Cu8Ga7NbO16 (P1) was studied in r2SCAN, where its formation energy per atom equals -1.35 eV per atom.

BaTi2O5 (Pnma) was studied in r2SCAN+U, where its formation energy per atom equals -3.38 eV per atom.

Within r2SCAN, NbV (Pm-3m) is found to have a formation energy per atom of 0.03 eV per atom.

Mg2CdZnSe4 (I-42m, no. 121) was studied in r2SCAN, where its formation energy per atom equals -1.13 eV per atom.

YAs15O24 (Pm) was studied in r2SCAN, where its formation energy per atom equals -1.37 eV per atom.

Within r2SCAN, W2AlC (P63/mmc, no. 194) is found to have a formation energy per atom of 0.04 eV per atom.

Within r2SCAN, Hf3TiN4 (R-3m, no. 166) is found to have a formation energy per atom of -1.88 eV per atom.

Ag2Ga2SeS3 (C2, no. 5) was studied in r2SCAN, where its formation energy per atom equals -0.61 eV per atom.

Cs2TiO3 (Cmcm) was studied in HSE06, where its formation energy per atom equals -2.43 eV per atom.

Within HSE06, Bi3AsTe6 (R3m, no. 160) is found to have a formation energy per atom of -0.17 eV per atom.

Ni5SiB (P4/mmm) was studied in r2SCAN, where its formation energy per atom equals -0.34 eV per atom.

Ba6SrHf(BO3)6 (R-3) was studied in r2SCAN, where its formation energy per atom equals -3.11 eV per atom.

Within r2SCAN, Mo12CrSi23 (P1) is found to have a formation energy per atom of -0.40 eV per atom.

Within r2SCAN, Sc2CdGe2 (P4/mbm, no. 127) is found to have a formation energy per atom of -0.68 eV per atom.

Within r2SCAN+rVV10, Li2In2SiS6 (Cc) is found to have a formation energy per atom of -1.04 eV per atom.

Li3GaGeO5 (Pna21, no. 33) was studied in r2SCAN, where its formation energy per atom equals -2.17 eV per atom.

Within r2SCAN, BaAl(BO3)F2 (barium aluminum borate difluoride) (P63/m, no. 176) is found to have a formation energy per atom of -3.45 eV per atom.

NiCo2S4 (nickel cobalt sulphide) (Fd-3m, no. 227) was studied in r2SCAN+rVV10, where its formation energy per atom equals -0.56 eV per atom.

BiO2 (dibismuth tetroxide) (C2/c, no. 15) was studied in HSE06, where its formation energy per atom equals -0.90 eV per atom.

Within r2SCANh, TcGa31Sb8As24 (R3m) is found to have a formation energy per atom of -0.37 eV per atom.

Within r2SCAN0, Y8Sc7InO24 (P-1, no. 2) is found to have a formation energy per atom of -3.79 eV per atom.

Li2SnTeO6 (P-31c, no. 163) was studied in r2SCAN, where its formation energy per atom equals -1.68 eV per atom.

Within r2SCAN, MnRh6In5 (Cmmm) is found to have a formation energy per atom of -0.53 eV per atom.

Within r2SCAN+rVV10, Na6Sn2Se7 (C2/c, no. 15) is found to have a formation energy per atom of -1.01 eV per atom.